Simulation summary

Crystal, Symmetry, System, experiment, Functional, Remark, Heat of formation [eV/atom]
PdPt3Ge4, Pm, -, -, LDA, -, -0.52
ordered GaTe₀.₅Se₀.₅, "P-3m1, #164", -, -, PBE+D3(BJ), -, -0.41
wurtzite aluminium nitride, -, -, "formation enthalpy = -318 kJ/mol, or -1.648 eV/atom (298.15 K)", r2SCAN+D3(BJ), doubtful: it includes the strain energy of another functional's geometry, -1.73
ordered In₀.₅Ga₀.₅Se, "R3m, #160", -, -, r²SCAN, doubtful: it includes the strain energy of another functional's geometry, -0.66
Ni₂Cu₅, "C2/m, #12", -, -, MACE-MPA-0 (machine-learned potential), -, 0.01
Zn₄SeO₃, "Amm2, #38", -, -, SevenNet-l3i5 (machine-learned potential), -, -1.08
TaMoO₄, "Pm, #6", "two-dimensional structure, 1 layer", -, rev-vdW-DF2, -, -2.24
Ta₃Nb₃C₂N, "P3, #143", -, -, r²SCAN, -, -0.80
TiSnSe₃S, -, two-dimensional structure, -, PBE, -, -0.70
BaHfTe₃, "Pnma, #62", -, -, PBE, doubtful: it includes the strain energy of another functional's geometry, -1.13
SrPt5, P6/mmm, -, -, r2SCAN+rVV10, doubtful: it includes the strain energy of another functional's geometry, -0.58
Sc₂InAl₃N₆, "P31m, #157", -, -, PET-OMat-S+D3(BJ) (machine-learned potential), -, -1.27
Cd3HgSTeSe2, Cm, -, -, PBEsol, -, -0.43
HfMoNi₂Si₈, "P2/m, #10", -, -, r²SCAN, doubtful: it includes the strain energy of another functional's geometry, -0.23
calcium fluoride hydride, "F-43m, #216", -, -, PBEsol, -, -2.25
ordered Si₀.₅Sn₀.₅, "Pm, #6", -, -, PET-OMAD-S (machine-learned potential), -, 0.15